Simulation summary

When a trigonal Mg3Nb6O11(01-12)/trigonal Te(10-10) heterostructure is calculated with r2SCAN+rVV10 with HSE06 band edges, the ΔE_v (Mg3Nb6O11 relative to Te) is -0.299 eV and the ΔE_c (Mg3Nb6O11 relative to Te) is 0.470 eV.

We ran r2SCAN+rVV10 with HSE06 band edges on a cubic CsCl(100)/cubic GaAs(100) heterostructure, lattice match 2 and found that its ΔE_v (CsCl relative to GaAs) is -3.30 eV and its ΔE_c (CsCl relative to GaAs) is 1.99 eV.

We ran r2SCAN+rVV10 with HSE06 band edges on a rhombohedral FeBO3(0001)/cubic K2Pt(111) heterostructure and found that its ΔE_v (FeBO3 relative to K2Pt) is -2.53 eV and its ΔE_c (FeBO3 relative to K2Pt) is -0.625 eV.

We ran r2SCAN+rVV10 with HSE06 band edges on a cubic InAs(110)/cubic CdSe(110) heterostructure and found that its ΔE_v (InAs relative to CdSe) is 0.809 eV and its ΔE_c (InAs relative to CdSe) is -0.290 eV.

When a tetragonal AlGaAs2(100) [zincblende (110)]/cubic SrZrO3(110) heterostructure is calculated with r2SCAN+rVV10 with HSE06 band edges, the ΔE_v (AlGaAs2 relative to SrZrO3) is 3.48 eV and the ΔE_c (AlGaAs2 relative to SrZrO3) is 0.380 eV.

We ran r2SCAN+rVV10 with HSE06 band edges on a trigonal CaZn2P2(10-11)/cubic PbTiO3(100) heterostructure and found that its ΔE_v (CaZn2P2 relative to PbTiO3) is 2.42 eV and its ΔE_c (CaZn2P2 relative to PbTiO3) is 1.21 eV.

We ran r2SCAN+rVV10 with HSE06 band edges on a triclinic HfZrO4(001) [baddeleyite (001)]/trigonal SiO2(10-10) heterostructure and found that its ΔE_v (HfZrO4 relative to SiO2) is 1.26 eV and its ΔE_c (HfZrO4 relative to SiO2) is -1.24 eV.

We ran r2SCAN+rVV10 with HSE06 band edges on a cubic SnF3(100)/cubic Xe(100) heterostructure and found that its ΔE_v (SnF3 relative to Xe) is 0.206 eV and its ΔE_c (SnF3 relative to Xe) is -2.79 eV.